Within LDA, Ba2Sr6Ca in C2/m (remark: doubtful: it includes the strain energy of another functional's geometry) is found to have a ΔH_f of 0.17 eV/atom.

Mg4La2PtAg in Amm2 was studied in vdW-DF2 (remark: doubtful: it includes the strain energy of another functional's geometry), where its ΔH_f equals -0.51 eV/atom.

VFeGa in I4mm was studied in HSE06 (remark: doubtful: it includes the strain energy of another functional's geometry), where its ΔH_f equals 0.22 eV/atom.

Within HSE06, CaAuZn2 in Cmcm (remark: doubtful: it includes the strain energy of another functional's geometry) is found to have a ΔH_f of -0.43 eV/atom.

SrCuAs in P-6m2 was studied in r²SCAN-L (remark: doubtful: it includes the strain energy of another functional's geometry), where its ΔH_f equals -0.87 eV/atom.

Within r²SCAN+rVV10, V4Fe5Al in P4/mmm (remark: doubtful: it includes the strain energy of another functional's geometry) is found to have a ΔH_f of -0.11 eV/atom.

FePt2Ni in I-4m2 was studied in r2SCAN, where its ΔH_f equals -0.23 eV/atom.

Within SevenNet-0 (machine-learned potential), ThZr2O6 in C2/m is found to have a ΔH_f of -3.51 eV/atom.

SnGeSe2Te2 in P1 was studied in PET-MAD-S 1.6 (machine-learned potential), where its ΔH_f equals -0.23 eV/atom.

Within SCAN+rVV10, TaNb3P8 in P1 (remark: doubtful: it includes the strain energy of another functional's geometry) is found to have a ΔH_f of -0.75 eV/atom.

Within PBEsol, Pt3Al2 in P63/mmc is found to have a ΔH_f of -0.86 eV/atom.

Within PET-MAD-S 1.6 (machine-learned potential), PtPdTe2Se2 in P2_1/c is found to have a ΔH_f of -0.24 eV/atom.